Calculated properties

- post-perovskite calcium ruthenium trioxide: r2SCAN pressure derivative of the highest mode frequency 5.4 cm-1/GPa, mode Grüneisen parameter of the highest-frequency phonon 1.28, minimum mode Grüneisen parameter for frequencies at or above 50 cm-1 0.7, bulk modulus B 173 GPa
- La3BiO4Se3 [Amm2]: r2SCAN pressure derivative of the highest mode frequency 6.5 cm-1/GPa, mode Grüneisen parameter of the highest-frequency phonon 1.20, minimum mode Grüneisen parameter for frequencies at or above 50 cm-1 0.18, bulk modulus B 82 GPa
- CaAgAs [P-62m]: r2SCAN pressure derivative of the highest mode frequency 4.5 cm-1/GPa, mode Grüneisen parameter of the highest-frequency phonon 1.25, minimum mode Grüneisen parameter for frequencies at or above 50 cm-1 1.1, bulk modulus B 67 GPa
- AgBiIn4S8 [R3m]: r2SCAN pressure derivative of the highest mode frequency 7.7 cm-1/GPa, mode Grüneisen parameter of the highest-frequency phonon 1.52, minimum mode Grüneisen parameter for frequencies at or above 50 cm-1 0.3, bulk modulus B 67 GPa
- RbCaFe4As4 [P4/mmm]: r2SCAN (remark: In frozen waves, with the same functional and other k-points, the mode nearest to the one at 94 cm⁻¹ lies at 105, so that frequency is doubtful) pressure derivative of the highest mode frequency 4.5 cm-1/GPa, mode Grüneisen parameter of the highest-frequency phonon 0.76, minimum mode Grüneisen parameter for frequencies at or above 50 cm-1 0.58, bulk modulus B 46 GPa
- 6R-tantalum diselenide [R3m]: r²SCAN+rVV10 pressure derivative of the highest mode frequency 3.1 cm-1/GPa, mode Grüneisen parameter of the highest-frequency phonon 0.42, minimum mode Grüneisen parameter for frequencies at or above 50 cm-1 0.19, bulk modulus B 37 GPa [measured: TaSe2 (phase not stated): bulk modulus 44 GPa]
- zirconium tetrachloride [P2/c]: r²SCAN+rVV10 pressure derivative of the highest mode frequency 6.1 cm-1/GPa, mode Grüneisen parameter of the highest-frequency phonon 0.19, minimum mode Grüneisen parameter for frequencies at or above 50 cm-1 0.09, bulk modulus B 13 GPa
- Ti2AlN [R3m]: r2SCAN pressure derivative of the highest mode frequency 4.3 cm-1/GPa, mode Grüneisen parameter of the highest-frequency phonon 1.19, minimum mode Grüneisen parameter for frequencies at or above 50 cm-1 1.19, bulk modulus B 166 GPa [measured: Ti2AlN (MAX 211): bulk modulus 169 GPa (anvil cell compression)]